Calculated properties

We ran r2SCAN on Co on the Cu site at the (112)[1-10] symmetric tilt grain boundary in θ-CuAl₂ (one solute atom per 0.83 nm²) (remark: not checked against measurements) and found that its segregation energy from a substitutional site in bulk CuAl2 (negative if bound) (most stable site) is -0.54 eV.
We ran r2SCAN on Cl substituting for Al at the metastable form of the coincidence interface of Al-terminated θ-CuAl2(001) with Ta-terminated WC-type TaN(0001) (substituting for Al 0.6 Å from the interface plane, one solute atom per 1.08 nm², matched at 3:15 surface cells, rotated by 15°, TaN strained by 0.1% and -3.7%) (remark: not checked against measurements; an idealized interface, with no sites tried inside the TaN; the clean interface may be only metastable) and found that its segregation energy from a substitutional site in bulk CuAl2 (negative if bound) is -0.14 eV.